| Compound | Symmetry | System | Method | Result |
|---|---|---|---|---|
| Sn2Si4GeC | Pm | at 6 GPa | r²SCAN | calculated band gap Eg 0.00 eV |
| Al3 Ni1 Y1 | Pnma, orthorhombic | +0.75% uniaxial strain along [010] | PET-OMAD-S (machine-learned potential) | E_strain 0.425 meV atom⁻¹; uniaxial stress (tension positive) 1.048 GPa |